ωB97M-V/SMD//B3LYP-D4 gives the second transition state in the aqueous cleavage of the Si-N bond of Si(NHSiH3)2(OH)-NHSiH3 (a cluster model of silicon nitride) by water (helped by NH4⁺) (3 further explicit waters, etchant at 1 mol/L, associative path; at this point: Si-N breaks) a Si-N WBO (bond to leaving group) of 0.20, an IAO charge on the central Si atom of 1.79 e and an IAO partial charge of the leaving nitrogen atom of -0.98 e.